Calculated properties

When an O atom (bonded to 2 In, 1 Ga and 1 Zn; 2.84 Å from the defect) at interstitial H (charge -1; as H on metal; nearest metals Ga at 1.6 Å, In at 2.0 Å, Ga at 2.9 Å, Ga at 3.1 Å and Ga at 3.1 Å) in amorphous InGaZnO4 of low density (5.24 g/cm³) is calculated with DFT-r2SCAN (remark: not checked against measurements; a learned potential made the glass; usually not the lowest form at this charge; without the cell's charged background, about 0.2 eV higher per unit of positive charge; with the core hole its sign may differ), the O 1s BE shift (initial state only) vs. mean O BE of the defect-free film is 0.35 eV and the initial-state O 1s core-level binding energy shift relative to the same atom in the defect-free structure is -0.24 eV.
When NH3/CoSi2(110) with mixed Co/Si termination is calculated with detailed balance with unit sticking on RPBE//rev-vdW-DF2 (remark: the same calculation in rev-vdW-DF2 missed its lab check on binding energies), the common logarithm of the desorption rate coefficient k_des in s⁻¹ at 200 °C is 9.6, the common logarithm of the desorption rate coefficient k_des in s⁻¹ at 300 °C is 10.6 and the common logarithm of the desorption rate coefficient k_des in s⁻¹ at 400 °C is 11.2.
We ran r2SCAN-D4//ωB97X-D3(BJ) on the gas-phase DEA channel GeH(OH)3 + e⁻ → GeH(OH)2 + OH⁻ (remark: not checked against measurements) and found that its thermodynamic energy threshold E_thr at 0 K is 2.68 eV.
When an adlayer of atomic H on Mo(111) (1.2 nm² cell) is calculated with rev-vdW-DF2, the work function of the adsorbate-covered surface at 17.5 per nm² is 4.57 eV and the Δq_Bader per adsorbate (mean, negative for electron gain) at 17.5 nm⁻² is -0.38 e.
We ran PBEsol ΔSCF on r2SCAN+rVV10 geometries on a Ga atom (bonded to 3 N) of gaseous tris(dimethylamido)gallium (Ga(NMe2)3) (single molecule in vacuum) (remark: its lab check passed, but lacked some of these elements; its calibration, in a metal, may not carry over) and found that its Ga 2p3/2 core-electron binding energy (CEBE) relative to vacuum after calibration to a single measured line is 1122.48 eV.
We ran LAK on r2SCAN geometries on an O atom (bonded to 3 In and 1 Ga at 1.92 to 2.18 Å) in amorphous In-Ga-Zn oxide (In:Ga:Zn = 3:2:1) (defect-free, quenched sample 1) (remark: such values missed their lab check; a learned potential made the glass) and found that its ¹⁷O QCC (C_Q) is 2.09 MHz.
We ran PBE0-D3(BJ)//ωB97X-D3(BJ) on gaseous ZnCl2(py) (name: dichloro(pyridine)zinc) (remark: not checked against measurements; an electronic state is unsure) and found that its IP_vert is 9.87 eV.
When the reaction CNH* → CN* + H* on Cu(111) is calculated with r2SCAN+rVV10//rev-vdW-DF2 (remark: not checked against measurements), the ΔE_r (each adsorbed species calculated separately) is -0.32 eV.
When Ba on C's site in C (Fd-3m) is calculated with DD-RSH-CAM (remark: not converged with the cell's size), the full width at half maximum of the emission band at 300 K for electron capture at charge +1 is 0.38 eV.
We ran RPBE//rev-vdW-DF2 on Al(CH3)2* on Al-terminated Al3Ti(110) (remark: the same calculation in rev-vdW-DF2 missed its lab check; some starts fell apart, so it may be short-lived) and found that its E_form (ref. Al(s), CH4(g), H2(g)) is 1.04 eV.
We ran optB86b-vdW on a bilayer of α-In2Se3 (fourfold side down) on α-In2Se3 (fourfold side up) midway between AcBbA BaAcB and AcBbA CbBaC stacking (stacking order: bottom → top, anions: uppercase) (remark: not checked against measurements; sensitive to the choice of valence shells) and found that its energy relative to AcBbA BaAcB stacking is 16.33 meV per unit cell and its perpendicular distance between facing atomic planes of neighbouring layers is 3.164 Å.
We ran ωB97M-V without VV10//ωB97X-D3(BJ) on gaseous GeMe2Cl2 (name: dichlorodimethylgermane) and found that its dipole moment is 3.14 D.